At the r2SCAN meta-GGA level, an O atom (bonded to 2 Ga and 1 Zn; 3.14 Å from the defect) at interstitial H (charge -1; as a hydroxyl; nearest metals Zn at 2.3 Å, In at 2.4 Å, Zn at 2.4 Å, Zn at 2.5 Å and Zn at 2.8 Å) in amorphous form of InGaZnO4 (remark: not checked against measurements; a learned potential made the glass; it may ionize in a larger cell; metals trap two of the electrons, and in HSE06 such forms are almost never as stable as charge +1; includes a lasting rearrangement of the glass; without the cell's charged background, about 0.2 eV higher per unit of positive charge; with the core hole its sign may differ) shows an initial-state O 1s binding-energy shift (relative to its element's mean in the defect-free film) of 0.11 eV and an initial-state O 1s binding-energy shift (relative to the same atom without the defect) of 0.03 eV.